W(110)-(2×1)-O (0.5 ML, threefold hollow sites), reaction Hf(NMe2)4 → C8H23HfN4* + H* (by C-H scission, on the surface's metal atoms; Hf(NMe2)4 = tetrakis(dimethylamido)hafnium) at a full inhibitor layer of aniline (bound by aniline → C6H6N* + ½ H2; 3.5 per nm²), less one molecule per cell,, 1.70 nm² cell, gas at 10 Pa | transition-state theory on r²SCAN+rVV10 (remark: not checked against measurements; a product has no bond to the surface, and might desorb; with estimated vibrations) | decadic logarithm of the reverse reaction rate constant, k in s⁻¹, at 250 °C: 11.3
bare Cu(111) surface, reaction HfCl4 → HfCl3* + Cl* at a full inhibitor layer of acetic acid (bound by AcOH → C2H3O2* + ½ H2; 6.7 per nm²), 1.48 nm² cell, gas at 10 Pa | transition-state theory on rev-vdW-DF2//r²SCAN+rVV10 (remark: not checked against measurements; from a constrained structure, not a true saddle; the inhibitors move aside, over an unknown barrier; the top may be a constrained point on the way into the layer; with estimated vibrations) | decadic logarithm of the reverse reaction rate constant, k in s⁻¹, at 250 °C: 0.5
bare TiN(100), reaction MoCl5 → MoCl4* + Cl* at a full inhibitor layer of acetone (bound by acetone → C3H5O* + ½ H2; 3.4 per nm²), 1.78 nm² cell, gas at 10 Pa | transition-state theory on rev-vdW-DF2//r²SCAN+rVV10 (remark: not checked against measurements; from a constrained structure, not a true saddle; with estimated vibrations) | decadic logarithm of the reverse reaction rate constant, k in s⁻¹, at 400 °C: 9.1 | log10 of the reactive sticking coefficient at 400 °C: 0.0
bare Ru(0001) surface, reaction Hf(NMe2)4 → C8H23HfN4* + H* (by C-H scission; Hf(NMe2)4 = tetrakis(dimethylamido)hafnium) at a full inhibitor layer of diethyl disulfide (bound by Et2S2 → 2 C2H5S*; 2.5 per nm²), less one molecule per cell,, 1.57 nm² cell, gas at 10 Pa | transition-state theory on rev-vdW-DF2//r²SCAN+rVV10 (remark: not checked against measurements; an unconfirmed saddle; no path to this product was searched; with estimated vibrations) | decadic logarithm of the reverse reaction rate constant, k in s⁻¹, at 250 °C: 3.6